CH3CC* → CH2CC* + H* on the Al-terminated D0₂₃ ZrAl3(110) surface | harmonic transition-state theory on optB88-vdW//rev-vdW-DF2 (remark: the same calculation in rev-vdW-DF2 missed its lab check on barriers) | log10 of the forward rate constant in s⁻¹ (200 °C): 1.9 | log10 of the forward rate constant in s⁻¹ (300 °C): 3.7 | log10 of the forward rate constant in s⁻¹ (400 °C): 5.1 | log10 of the backward rate constant in s⁻¹ (300 °C, per site at unit coverages): 3.8
gaseous MoCp2(OH), name: bis(cyclopentadienyl)(hydroxo)molybdenum | G0W0@ωB97X-D3(BJ)//ωB97X-D3(BJ) (remark: not checked against measurements) | binding energy of occupied level 7 (counted from the highest, with levels of like energy grouped): 9.6 eV | binding energy of occupied level 8 (counted from the highest, with levels of like energy grouped): 9.8 eV | binding energy of occupied level 9 (counted from the highest, with levels of like energy grouped): 10.5 eV | binding energy of occupied level 10 (counted from the highest, with levels of like energy grouped): 10.8 eV | binding energy of occupied level 11 (counted from the highest, with levels of like energy grouped): 12.4 eV | binding energy of occupied level 12 (counted from the highest, with levels of like energy grouped): 13.1 eV
amorphous In-Ga-Zn oxide (In:Ga:Zn = 4:1:1), O atom (bonded to 4 In; 3.21 Å from the defect) at an O vacancy with one H 2.5 Å away (charge -1; as H on metal; the missing O was bonded to 4 In; the metals nearest to the vacant site are In at 1.9 Å, In at 2.0 Å, In at 2.0 Å, In at 2.4 Å and In at 3.7 Å) | LAK on r2SCAN geometries (remark: such values missed their lab check; a learned potential made the glass; the structure isn't a minimum in HSE06; it may ionize in a larger cell; metals trap two of the electrons, and in HSE06 such forms are almost never as stable as charge +1; includes a lasting rearrangement of the glass) | quadrupole coupling C_Q of ¹⁷O: -2.12 MHz
a-In2O3, 12 O atoms (those within 4 Å of the defect) at an O vacancy (charge 0; the missing O was bonded to 4 In; nearest metals In at 2.0 Å, In at 2.1 Å, In at 2.3 Å, In at 2.8 Å and In at 3.4 Å) | r²SCAN (remark: not checked against measurements; a learned potential made the glass; the structure isn't a minimum in HSE06; it may ionize in a larger cell) | mean initial-state O 1s binding-energy shift (relative to the same atoms without the defect): 0.20 eV